* C$_{6}$H$_{6}$ClNO (space group P2$_{1}$, no. 4): HSE06+D3(BJ) calculated bandgap energy 4.89 eV
* Mn$_{2}$CuGa (space group P4/mmm, no. 123): PBEsol+DMFT maximum long-time d-shell magnetic moment in the paramagnetic phase 2.908 μ_B, maximum equal-time d-shell moment 3.223 μ_B
* Mn$_{7}$Ga (space group I4/mmm, no. 139): PBEsol+DMFT calculated bandgap energy 0.00 eV
* BeHgGe$_{2}$P$_{4}$ (space group Ama2, no. 40): DFT-r2SCAN enthalpy of formation -0.11 eV atom⁻¹